LDA on r2SCAN+rVV10 geometries run on short-circuited TiN(111)/wz-Al0.67Sc0.33N(0001)/TiN(111) heterostructure with each electrode terminated by its Ti plane, 8 cation planes thick, ordered alloy with zigzag chains of the rarer cation, rock-salt TiN strained to fit the film, single domain, with 1/3 F added for each outermost cation at its top interface, polarized away from the top interface (remark: not checked against measurements; the electrode is strained by up to 5.6%; an interface reacted; includes any change in the interface's reconstruction) finished: energy change from the stoichiometric interface (relative to F2 at 0 K, uncorrected) = -3.80 eV per F added
PBEsol on r2SCAN+rVV10 geometries run on TiN/o-ZrO2/TiN stack in short circuit ((001)-oriented Pca2_1 film, Ti-terminated (111) electrodes), 8 cation planes thick, rock-salt TiN strained to fit the film, abrupt single-domain model, polarization counted from cubic fluorite, with 1/2 F added for each outermost cation at its top interface, polarized away from the top interface (remark: not checked against measurements; includes any change in the interface's reconstruction) finished: energy change from the stoichiometric interface (relative to F2 at 0 K, uncorrected) = -4.39 eV per F added